Simulation summary

| Crystal | System | Functional | Remark | Core-level Zr 3d5/2 binding energy (from the vacuum level of the adsorbate-free surface, calibrated to one measured line) [eV] |
|---|---|---|---|---|
| clean monoclinic ZrO2(-111) slab | surface Zr atom (bonded to 6 O, and to Cl of the adsorbate; 1.3 Å below the adsorbate-free surface's top heavy atom; one of 4 alike) beside reacted SiHCl3 (split into Cl2HSi (on O and Zr) and Cl (on Zr)), adsorbed at a surface density of 0.75 × 10¹⁴ per cm² | HSE06 ΔSCF on r2SCAN+rVV10 geometries | its lab check passed, but had no case like this; its calibration, in a metal, may not carry over; other products may be lower; less sure for a transition metal in a compound | 186.85 |